At the r2SCAN+rVV10 level, Mg2P2Se6 (space group R-3, rhombohedral) (at 300 K) shows a frequency below which heat is carried (50%) of 46 cm-1 and a frequency below which heat is carried (90%) of 82 cm-1. At the r2SCAN + spin-orbit coupling level, positive charge carriers (holes) in Cs4CdSb2Cl12 (space group R-3m, rhombohedral) shows a highest power factor over relaxation time (300 K) of 15 ×10¹⁰ W/(m K² s), a highest power factor over relaxation time (600 K) of 19 ×10¹⁰ W/(m K² s) and a highest power factor over relaxation time (900 K) of 23 ×10¹⁰ W/(m K² s). According to HSE06 + spin-orbit coupling, Li2MgPb (space group Fm-3m, cubic) has a undoped Seebeck coefficient with scattering by density of states (300 K) of 0 μV/K, a undoped Seebeck coefficient with scattering by density of states (600 K) of -2 μV/K and a undoped Seebeck coefficient with scattering by density of states (900 K) of -5 μV/K. At the hybrid DFT (HSE06) level, KLi4NbO5 (space group P-1, triclinic) shows an electronic permittivity of 3.13, a refractive index of 1.77, a birefringence of 0.066, a reflectance below the gap of 0.077 and an electronic polarisability of 11.8 Å³ per formula unit. At the DFT (r2SCAN) level, SrPdSn3 (space group I4mm) shows an electron phonon coupling lambda of 0.44, a three lowest branches share of lambda of 36 %, a superconducting temperature of 0.34 K, a superconducting temperature anisotropic of 0.36 K, a superconducting temperature by McMillan's formula of 0.40 K and a superconducting temperature by Allen and Dynes formula of 0.41 K. According to hybrid DFT (HSE06), NaMnAsO4 (space group Pnma) has an electronic permittivity of 2.93, a refractive index of 1.71, a birefringence of 0.015, a reflectance below the gap of 0.069 and an electronic polarisability of 8.35 Å³ per formula unit. At the r2SCAN+U level, Co2FeGeO6 (space group R3, rhombohedral) (at 600 K) shows a lattice thermal conductivity within one 100 nm grain (a) of 5.3 W/(m K), a lattice thermal conductivity within one 100 nm grain (b) of 5.3 W/(m K) and a lattice thermal conductivity within one 100 nm grain (c) of 4.3 W/(m K). According to r2SCAN + spin-orbit coupling, electrons in the conduction band of Zn3In2Te6 (space group R3, rhombohedral) has a highest power factor over relaxation time (with a coefficient of at least 100 microvolt per K, 300 K) of 1.5 ×10¹⁰ W/(m K² s).